Computed values

r²SCAN run on low-density amorphous InGaZnO4 (5.53 g/cm³), In atom (bonded to 6 O at 2.14 to 2.34 Å), no defects, quench #1 (remark: such values missed their lab check, which had only other elements; a learned potential made the glass) finished: ¹¹⁵In quadrupolar coupling constant C_Q = -155 MHz, EFG asymmetry parameter η = 0.56